Calculated properties

crystal; space group; method; remark; result
Er3GaS6; #36; DFT-r2SCAN; 4f levels left out; "theoretical direct-gap volume deformation potential a_V 2.61 eV; bulk modulus −V(∂P/∂V) 72.6 GPa"
Rb2HgSnSe4; I-42m; r2SCAN+rVV10; -; "theoretical direct-gap volume deformation potential a_V -0.88 eV; bulk modulus −V(∂P/∂V) 23.9 GPa"
IrPSe; #61; DFT-r2SCAN; -; "theoretical direct-gap volume deformation potential a_V -2.23 eV; bulk modulus −V(∂P/∂V) 171 GPa"
BaV2MoO8; #12; r2SCAN+U; -; "theoretical direct-gap volume deformation potential a_V 1.09 eV; relative change in magnetic moment per unit volumetric strain, (dM/M)/(dV/V) 0.18; bulk modulus −V(∂P/∂V) 71.0 GPa"
SrCa2Bi2; #164; r2SCAN+rVV10; -; "theoretical direct-gap volume deformation potential a_V -2.33 eV; bulk modulus −V(∂P/∂V) 30.3 GPa"
Bi2W3O10(TeO3)2; C2/c; DFT-r2SCAN; -; "theoretical direct-gap volume deformation potential a_V 1.66 eV; bulk modulus −V(∂P/∂V) 55.3 GPa"
yttrium monoxide; #164; r2SCAN+rVV10; -; "theoretical direct-gap volume deformation potential a_V -4.37 eV; bulk modulus −V(∂P/∂V) 78.0 GPa"
PbMn3(PO4)3; #74; r2SCAN+U; -; "theoretical direct-gap volume deformation potential a_V -1.14 eV; relative change in magnetic moment per unit volumetric strain, (dM/M)/(dV/V) 0.11; bulk modulus −V(∂P/∂V) 107 GPa"
Mg2V3O8; #186; r2SCAN+U; -; "theoretical direct-gap volume deformation potential a_V -0.66 eV; relative change in magnetic moment per unit volumetric strain, (dM/M)/(dV/V) 0.26; bulk modulus −V(∂P/∂V) 148 GPa"
Ba2AgCo3F12; #12; r2SCAN+U; -; "theoretical direct-gap volume deformation potential a_V 5.85 eV; relative change in magnetic moment per unit volumetric strain, (dM/M)/(dV/V) 0.00; bulk modulus −V(∂P/∂V) 52.3 GPa"
Al4GeS7; #31; DFT-r2SCAN; -; "theoretical direct-gap volume deformation potential a_V -0.42 eV; bulk modulus −V(∂P/∂V) 25.8 GPa"
lithium hexafluorophosphate; #148; DFT-r2SCAN; -; "theoretical direct-gap volume deformation potential a_V -3.89 eV; bulk modulus −V(∂P/∂V) 22.3 GPa"